First-principles data

When initially bare Cu(100), after adsorbing 1.0 S per nm² (1.01 nm² cell) is calculated with r2SCAN+rVV10 (remark: from a provisional projection), the pre-modification mean ICOHP of the Cu-Cu back bonds that survive, at surface Cu that becomes bonded to 1 added S is -0.91 eV and the mean ICOHP of the intact Cu–Cu back bonds after modification, for surface Cu bonded to 1 added S is -0.81 eV.
When pristine Cu2O(111) after adsorption of 0.8 HCl/nm² (1.24 nm² cell) is calculated with r2SCAN+rVV10 (remark: a rebuilt layer, which a real surface needn't reach; from a provisional projection; its electronic state is in doubt), the pre-modification mean ICOHP of the Cu-Cu back bonds that survive, at surface Cu that becomes bonded to 1 added Cl is -0.38 eV and the mean ICOHP of the intact Cu–Cu back bonds after modification, for surface Cu bonded to 1 added Cl is -0.01 eV.